Task: estimate the r2SCAN with HSE06 band edges result for the point defect O_i in Bi2O2(SeO4) (#68) (remark: further charges may be stable).
Answer: unpaired electron count at charge +2 2, unpaired electron count at charge +1 1, unpaired electron count at charge 0 0.00 and unpaired electron count at charge -2 0.00

Task: estimate the r2SCAN with HSE06 band edges result for Y on Ba's site in orthorhombic BaF2 (Pnma) (in the growth that favours it most).
Answer: energy of formation for net charge +1 with the electron chemical potential at the VBM -6.73 eV, energy of formation for net charge 0 with the electron chemical potential at the VBM 1.50 eV, energy of formation for net charge -1 with the electron chemical potential at the VBM 9.89 eV, energy of formation for net charge -2 with the electron chemical potential at the VBM 19.07 eV and energy of formation for net charge -3 with the electron chemical potential at the VBM 28.16 eV

Q: What does r2SCAN+rVV10 give for SrTeO3·H2O (#14)?
A: The energy above the convex hull is 0.0 meV per atom, the E_coh per atom is 4.34 eV per atom, the crystal density is 4.33 g/cm^3 and the formation energy per atom including spin-orbit coupling is -1.765 eV per atom.

Task: estimate the r2SCAN with HSE06 band edges result for the point defect Va_Ga in Nb2Ir2GaSb (#122).
Answer: (2+/+) defect level above the top of the valence band 0.38 eV and (2+/+) defect level below the bottom of the conduction band 0.60 eV

Q: What does HSE give for the (110) surface of Ag2InAlSe4 (I-4) (ending in AgAlSe2 over Se, from the bulk band edges)?
A: The VBM depth below vacuum is 6.25 eV.

Q: What does r2SCAN with HSE06 band edges give for the point defect Va_N in Hf2ON2 (#1) (under growth conditions most conducive to the defect, on the 1a site at (0.98, 0.2, 0.92)) (remark: further charges may be stable)?
A: The E_form (EF at midgap) is 1.22 eV.

Task: estimate the r²SCAN result for the (10-10) surface plane of Sc2ZrO (#194) (terminated by Zr (out of Sc2Zr) over 2 Sc (out of Sc2Zr) and 2 O).
Answer: work function φ 3.51 eV

Task: estimate the r²SCAN result for the (0001) surface plane of Ba7Al13 (#164) (terminated by Ba over Al).
Answer: work function φ 2.00 eV